DFT (r2SCAN) gives K2HgSn (Cmcm, No. 63) an EFG tensor eigenvalue V_zz for K of -1.06 ×10²¹ V/m², an EFG asymmetry (K) of 0.56, an absolute value of the nuclear quadrupole coupling constant of potassium of 1.54 MHz, a highest nuclear quadrupole resonance frequency of potassium of 0.809 MHz, an EFG tensor eigenvalue V_zz for Sn of -9.45 ×10²¹ V/m² and an EFG asymmetry (Sn) of 0.08.
DFT (r2SCAN) predicts that CaAg2Ga3 (C2/m, No. 12) has an interband contribution to ε_2 at 3 eV of 13 and an interband contribution to ε_2 at 5 eV of 4.0.
DFT (r2SCAN) gives MgZr2Ir3 (P4/mmm, No. 123) an absolute value of the nuclear quadrupole coupling constant of zirconium of 3.43 MHz and a highest nuclear quadrupole resonance frequency of zirconium of 1.03 MHz.
DFT (r2SCAN) gives Ag2Au6Ga (Immm, No. 71) an EFG tensor eigenvalue V_zz for Ag of -7.37 ×10²¹ V/m², an EFG asymmetry (Ag) of 0.44, an EFG tensor eigenvalue V_zz for Ga of 7.61 ×10²¹ V/m², an EFG asymmetry (Ga) of 0.29, an absolute value of the nuclear quadrupole coupling constant of gallium of 31.5 MHz and a highest nuclear quadrupole resonance frequency of gallium of 16.0 MHz.
r2SCAN shifted to the HSE06 gap gives LiCdNbO4 (Cmcm, No. 63) a refractive index n along [100] at λ = 589 nm of 1.93, a refractive index n_b at 589 nm of 1.99 and a refractive index n_c at 589 nm of 1.97.
DFT (r2SCAN) predicts that Mg2TiIr5B2 (P4/mbm) has a Drude plasma energy ħΩ_p of 3.79 eV, a √⟨v_F²⟩ of 5.67 ×10⁵ m/s, a product of electrical resistivity ρ and carrier mean free path λ of 21.8 ×10⁻¹⁶ Ω m², an ω_p,min of 3.07 eV, a max. plasma freq. of 4.92 eV and a ρλ along the most favorable axis of 13.8 ×10⁻¹⁶ Ω m².
hybrid DFT (HSE06) predicts that C9H10NO9Tb (P-1) (remark: 4f levels left out) has a theoretical smallest direct gap of 3.77 eV.
DFT (r2SCAN) gives Ti2PdCuGa2 (P-6m2) a shear elastic modulus of 70.8 GPa, a modulus of elasticity of 182 GPa, a ν of 0.29, a density ρ of 7.51 g cm⁻³, a bulk modulus (K) of 140 GPa and a universal elastic anisotropy index of 0.23.